DFT results

formula & symmetry & system & theory & remark & result \\
\hline
2H-MoTe$_2$ & P6$_3$/mmc & at 1.5 GPa & LDA (VWN) & - & mean electron mass 0.45 electron masses \\
Na$_6$TiCrO$_7$ & Pc & - & r²SCAN & - & largest spin moment on one atom 1.810 μB \\
TaS$_2$ & - & free-standing 2D crystal & WC+SOC & - & calculated band gap 0.0 eV \\
VN & P6$_3$mc & - & WC & - & density of states within about 0.2 eV of the Fermi level 0.485 states/eV per atom; mean Fermi velocity 2.377 10⁵ m/s \\
VWTe$_4$ & - & free-standing 2D crystal, keeping the TaWTe$_4$ lattice & GGA-PBEsol & - & work function 5.0 eV \\
Ba$_2$LaNbO$_6$ & C2/m & under biaxial strain of -1.2% in the (001) plane & GGA-PBE & doubtful & hole mass (harmonic mean over directions) 3.106 m_e \\
Zn2SSe & P-4m2 & +1.5% biaxial strain in the (110) plane & WC & - & mean electron mass 0.11 electron masses \\
SbSn$_2$ & P2 & - & GGA-PBE & doubtful & density of states within about 0.4 eV of the Fermi level 0.501 states/eV per atom \\